Simulation summary

crystal; space group; system; functional; result
B1 Pt2; P6₃/mmc; -; r2SCAN; "work of adhesion to MgO(001) (r2SCAN) 0.50 J m-2; γ_int with MgO(001) (r²SCAN) 2.20 J m-2; r2SCAN ratio of work of adhesion on MgO(001) to work of cohesion 0.16"
Si1 W1; P4/nmm; -; r2SCAN; work of adhesion to MgO(001) (r2SCAN) 1.56 J m-2
As3 Bi1 Ga4; P4̄3m; -; r2SCAN; "work of adhesion to MgO(001) (r2SCAN) 0.11 J m-2; r2SCAN ratio of work of adhesion on MgO(001) to work of cohesion 0.11"
Rh2 Si1 Y1; P6₃/mmc; -; r2SCAN; "work of adhesion to MgO(001) (r2SCAN) 0.54 J m-2; r2SCAN ratio of work of adhesion on MgO(001) to work of cohesion 0.15"
Rh3 Si4; Pnma; -; r2SCAN; "work of adhesion to MgO(001) (r2SCAN) 0.58 J m-2; r2SCAN ratio of work of adhesion on MgO(001) to work of cohesion 0.15"
Pd6Au5As; Immm; -; r2SCAN; "work of adhesion to MgO(001) (r2SCAN) 0.75 J m-2; γ_int with MgO(001) (r²SCAN) 1.66 J m-2; r2SCAN ratio of work of adhesion on MgO(001) to work of cohesion 0.28"
C15b ZrNi₅; -; partner: MgO(001), face: (1 1 0); r2SCAN; "work of adhesion to MgO(001) (r2SCAN) 1.04 J m-2; r2SCAN ratio of work of adhesion on MgO(001) to work of cohesion 0.22"
As1 Nb3 Te3; P6₃/m; -; r2SCAN; "work of adhesion to MgO(001) (r2SCAN) 0.53 J m-2; r2SCAN ratio of work of adhesion on MgO(001) to work of cohesion 0.35"
Cu3Sn; Cmcm; -; r2SCAN; "work of adhesion to MgO(001) (r2SCAN) 0.18 J m-2; r2SCAN ratio of work of adhesion on MgO(001) to work of cohesion 0.10"
beta′-TaRu; -; partner: MgO(001); r2SCAN; "work of adhesion to MgO(001) (r2SCAN) 2.08 J m-2; r2SCAN ratio of work of adhesion on MgO(001) to work of cohesion 0.34"
Bi4 La2 Zn1; P4̄m2; -; r2SCAN; "work of adhesion to MgO(001) (r2SCAN) 0.23 J m-2; r2SCAN ratio of work of adhesion on MgO(001) to work of cohesion 0.15"